Calculated properties

Task: estimate the MACE-MPA-0 (machine-learned potential) result for Cd2Hg2SeTe3 [P3m1].
Answer: c44 10.41 GPa, VRH Poisson's ratio 0.343, vL (polycrystal) 2.828 km s⁻¹, shear sound speed (polycrystalline) 1.383 km s⁻¹ and elastic Debye temperature θD 140.8 K

Task: estimate the PET-OMAD-S (machine-learned potential) result for MgAgPt3Si [R3m].
Answer: c44 55.23 GPa, VRH Poisson's ratio 0.321, vL (polycrystal) 4.488 km s⁻¹, shear sound speed (polycrystalline) 2.307 km s⁻¹ and elastic Debye temperature θD 306.7 K